Calculated properties

* N2 Se1 Zr2 (101̄1) (space group P6₃/mmc), 9.2 Å thick: r2SCAN+rVV10 conduction band minimum below the vacuum level 4.5 eV
* Au1 Ta4, (001) film, approx. thickness: 11 Å, orientation: {110} (parent cubic basis): mBEEF E_vac − EF 4.8 eV
* Rh1 Sn2 (101) (space group I4/mcm), 10.6 Å thick: DFT (PBEsol) E_vac − EF 4.4 eV
* Fe1 Si2 Ti2 (010) (space group C2/m), 5.6 Å thick: DFT (PBEsol) density of states N(E) averaged over approximately EF ± 0.2 eV 0.984 states/eV per atom, spin polarisation in the vicinity of the Fermi level 11.20 %, maximum atom-resolved spin moment 1.681 μ_B
* As4 Ni1 Pd1 Sr2 (110) (space group Amm2), 7.8 Å thick: HISS (remark: doubtful: it includes the strain energy of another functional's geometry) surface energy per unit area 0.7 J/m2
* WMoAl2N4 (space group P3m1), P substituting for N (next to 4 Al), 1 in 16: PET-OMat-S+D3(BJ) (machine-learned potential) substitutional energy 5.1 eV
* Cu2 K1 Na1 S2 (space group Imm2): hybrid DFT (HSE06) average volume per atom 20 Å³ per atom
* Ru, Y_Ru, 1 of 36 replaced: DFT (PBEsol) substitutional energy 1.6 eV
* Ta2Cr (space group I4/mmm): hybrid DFT (HSE06) (remark: doubtful: it includes the strain energy of another functional's geometry) E_form 0.3 eV/atom
* La3 Li3 Sb4 (space group I4̄3d): DFT (r2SCAN) electron effective mass 0.36 m_0
* Co3 Mo2 Si4 (space group Imm2): DFT (PBEsol) density of states N(E) averaged over approximately EF ± 0.2 eV 0.771 states/eV per atom
* Al5 Ba4 Ca1 In1 (space group P6̄m2), neutral V_Ba (14-fold site), cell size N_atoms = 44: DFT (r2SCAN) density of states N(E) averaged over approximately EF ± 0.4 eV 0.586 states/eV per atom
* C1 Ge7 (space group R3m), neutral V_Ge (site 1 of 3), 32-atom supercell at -1.6% (111) epitaxial strain: DFT (PBEsol) (remark: doubtful: the result may have an error that comes from the set-up or the analysis) mean radial displacement of the defect's first coordination shell (positive outward) 0.279 angstrom
* Cl2 Hf1 S2, Te_Cl in a sheet, 1 of 12 replaced: hybrid DFT (HSE06) theoretical largest eigenvalue gap in the neighborhood of the Fermi level 1.650 eV, theoretical HOMO-LUMO gap 1.650 eV, total spin moment per cell 1 μ_B, maximum atom-resolved spin moment 0.590 μ_B
* Hf4 S1 Se9 Ti1, sheet: DFT (PBEsol) conduction band minimum below the vacuum level 5.2 eV
* Ni1 Pt1 Si2 Ti2 (space group R3m), Ta_Ti (10-fold site), 1 of 8 replaced: DFT (PBEsol) substitutional energy 1.3 eV
* As2 Ba1 Ni1 Ti1, (100) film, t ≈ 12 Å, outermost Ti atoms replaced with Zr: DFT (r2SCAN) density of states N(E) averaged over approximately EF ± 0.2 eV 0.272 states/eV per atom, spin polarisation in the vicinity of the Fermi level 1.17 %, maximum atom-resolved spin moment 0.380 μ_B
* Ag1 Co4 Hf1 (space group F4̄3m), Pb_Ag, 1 of 4 replaced: hybrid DFT (HSE06) (remark: doubtful: it includes the strain energy of another functional's geometry) substitutional energy -0.3 eV
* Al3 Ge2 Rh1 Y3 (space group P6̄2m): r2SCAN+rVV10 average volume per atom 19 Å³ per atom
* Al1 Nb1 O6 Sr2 (space group Fm3̄m), Sc_Nb, 1 of 4 replaced: hybrid DFT (HSE06) theoretical largest eigenvalue gap in the neighborhood of the Fermi level 4.084 eV, theoretical HOMO-LUMO gap 0.000 eV
* Ba1 Cu1 O1 S1 (space group Pmmm): DFT (r2SCAN) K0 72 GPa
* Mg3Y4Bi (space group R-3m): DFT (r2SCAN) lattice parameter along the a axis 5.381 angstrom, c lattice constant 26.36 angstrom, mass per unit volume 4.805 g/cm^3, average nearest-neighbour interatomic distance 3.218 angstrom, shortest interatomic distance 3.149 angstrom
* TaVB3 (space group Cmcm), neutral V vacancy, 50-atom cell: MS-PBEl density of states N(E) averaged over approximately EF ± 0.4 eV 0.284 states/eV per atom
* La1 Si1 Zr1 (100) (space group P4/nmm), 4.3 Å thick: TM E_vac − EF 2.9 eV